solid C8H18Cl4Si2 (SMILES CC(C)(C)[Si](Cl)(Cl)[Si](Cl)(Cl)C(C)(C)C), molecular crystal in the P-1 structure, primitive cell of 1 formula unit by rev-vdW-DF2 (remark: this method missed its lab check on differences between like compounds; melting and decomposition are ignored; this functional's sublimation energies depend on the pseudopotentials) -> base-10 logarithm of the vapor pressure in Pa at 25 °C -0.8, base-10 logarithm of the vapor pressure in Pa at 50 °C 0.5, base-10 logarithm of the vapor pressure in Pa at 100 °C 2.6, base-10 logarithm of the vapor pressure in Pa at 150 °C 4.1, sublimation point at 1 Torr 361 K
low-cristobalite SiO2 (101) facet terminated by single silanols at 4.9/nm², N atom (in C6H20HfN3O3Sn; bonded to 2 C and Sn; one of 2 alike) of the adsorbed product of the step Hf-O-H* + Sn(NMe2)4 → Hf-O-Sn(NMe2)3* + HNMe2 (earlier: HfCl4 binds at O-H and loses Cl as HCl, then H2O replaces the grafted group's Cl with OH, releasing HCl (three times)), adsorbed at a surface density of 0.61 × 10¹⁴ per cm² by PBEsol ΔSCF on r2SCAN+rVV10 geometries (remark: not checked against measurements; the product may have lower forms) -> N 1s core-level shift relative to N bonded to 2 C and Sn in gas-phase Sn(NMe2)4 0.69 eV
β-Si3N4 (P63/m), Rh on Si's site, net spin 1 μB at charge -2 and 0 μB at charge -3, in a metastable form at charge -2 by DD-r2SCAN (remark: one charge is never the lowest (negative U); the spin is unsure; a lower electronic state was found; such values missed their lab check) -> E_rel (q = -2, from the q = -3 geometry) 1.92 eV, E_rel (q = -3, from the q = -2 geometry) 1.25 eV
substitutional Cl at the O site in a-InGaZnO with In:Ga:Zn = 3:2:1, original O coordination: 1 Ga at 1.89 Å, 1 Zn at 1.94 Å, 2 In at 2.18 and 2.49 Å, electron chemical potential at the CBM, referred to half a molecule each of Cl2 and O2 by DD-PBE0 (remark: a learned potential made the glass; not checked against measurements; one site in one model) -> energy required to form the defect in charge state +1 2.32 eV, energy required to form the defect in charge state -1 4.20 eV
polar orthorhombic Hf0.5Zr0.5O2 (space group 29) with a cation-site Ce fraction of 6.25%, (001) layer strained biaxially by -3%, random alloy modelled by a single Hf15Zr15Ce2O64 SQS, no domain walls, long axis as 1 and polarization direction as 3, fluorite taken as the nonpolar reference by r2SCAN+rVV10 (remark: not checked against measurements) -> C11 471 GPa, C22 399 GPa, C33 430 GPa, C23 165 GPa, C13 155 GPa, C12 221 GPa
RuAl (Pm-3m), randomly distributed Ru_Al substitutional defects, c = 11.8/100 per lattice site, or 24% relative to Al sites only, static ions, directional average by r2SCAN + Kubo-Greenwood on PBEsol geometries (remark: not checked against measurements; run without spin, though such a defect may be magnetic) -> residual (zero-temperature) resistivity 143 uOhm cm, specific residual resistivity of the defects ρ_0/c 12 μΩ cm per % of sites
Si(SiCl3)Cl2⁻ + Cl dissociation channel of electron attachment to an isolated Si2Cl6 molecule by B2GP-PLYP-D3(BJ)//ωB97X-D3(BJ) (remark: not checked against measurements) -> thermochemical threshold at 0 K 1.48 eV
substrate-free MoS2 monolayer with sulfur vacancies on 1/16 of its top-face S sites and adsorbed SiH3(NiPr2), 0.72 intact molecules per nm² by rev-vdW-DF2//r2SCAN+rVV10 (remark: not checked against measurements) -> ΔE_ads (negative means binding) -0.53 eV
indium zinc oxide (amorphous, 2 In per 1 Zn), O atom (neighbours In at 2.12 Å (which has 6 O), In at 2.14 Å (3 O), Zn at 2.15 Å (4 O), In at 2.20 Å (5 O); 2.47 Å from the defect) at an O vacancy holding one H (charge 0; as H on metal; the missing O was bonded to 3 In; nearest metals In at 2.0 Å, In at 2.0 Å, In at 2.7 Å, In at 3.4 Å and In at 3.5 Å) by r²SCAN (remark: a learned potential made the glass; it may ionize in a larger cell; this form is never the stable one in HSE06) -> local s spin magnetization inside the PAW sphere 0.003 electrons, l = 1 projected spin population in the atom's PAW augmentation sphere 0.036 electrons
Pca2_1 HfO2:(Al,Ce) with 12.5% Al and 6.25% Ce on the cation sublattice and 3.12% charge-compensating V_O on the O sublattice, zero stress, one Hf26Al4Ce2O62 SQS supercell, coherent switching, oxygen moving across the cation planes, Pbcm pathway by r2SCAN+rVV10 -> V/N_cation at the transition state 31.88 Å^3, calculated band gap (at the transition state) 1.56 eV
an O vacancy near the interface of Si4O5N2 on Si(001), 2.8 Å into the amorphous Si4O5N2 from interface 1, at a site bonded to 2 Si by HSE06 (remark: one site in one model; includes a wider rearrangement of the stack; not converged with the cell's size; this method missed its lab check) -> effective electron correlation energy, U_eff, of the defect in charge state +1 -0.56 eV
cobalt at the Σ7 (111) twist boundary in face-centered cubic copper, lowest-energy site, one solute atom per 1.16 nm² by r²SCAN -> r_min(Co–Cu) measured from the solute 2.51 angstrom, Bader charge of the Co solute 0.20 e, Hirshfeld-projected local moment on the Co impurity atom 1.84 μ_B, V_Voronoi of the Co solute 11.5 Å^3
Ge–Si bond cleavage in Ge(SiH3)(OH)2-SiH3 (a cluster model of SiGe) by F⁻ in aqueous solution, no further explicit waters, etchant at 1 mol/L, associative path by LC-ωPBE-D3(BJ)/SMD//B3LYP-D4 (remark: this method missed its lab check; with so few waters the separated reactants lie too high, so the etchant seems too reactive; ωB97M-V's barriers for Ge and SiGe are far above those from measured etch rates) -> Gibbs free energy of activation ΔG‡ at 25 °C for the greatest climb from the reactants or any previously reached minimum 86.3 kJ/mol, log10 of the per-bond transition state theory rate in s⁻¹ at 25 °C in 1 M etchant -2.3
cadmium-doped ZrO2 in the polar Pca2_1 phase, Cd on 3.12% of cation sites with compensating V_O on 1.56% of O sites, zero stress, single Zr31CdO63 SQS, lowest-energy unconstrained switching path found, 32 f.u. reversed by HSE06 on r2SCAN+rVV10 geometries (remark: not checked against measurements) -> ferroelectric switching barrier 28.3 meV per formula unit
an isolated pair of neutral Cu and Rh atoms, lowest electronic state found, head-on collision, by centre-of-mass energy by scalar-relativistic ωB97M-V (remark: not checked against measurements) -> internuclear separation at closest approach for E = 1000 eV 0.608 angstrom, internuclear separation at closest approach for E = 3000 eV 0.4368 angstrom
monoclinic Ga2O3, C atom occupying an O lattice site complexed with a H interstitial (C_{O}–H_{i}), charge +1, on the O site with 3 Ga at 1.84 to 1.94 Å, atom: Ga with 5 O at 1.95 to 2.23 Å and 1 C at 1.98 Å, 2.0 Å from the defect by r²SCAN -> Ga Bader charge q (ground state) 1.82 e, Δq_Bader(Ga) relative to the pristine bulk -0.18 e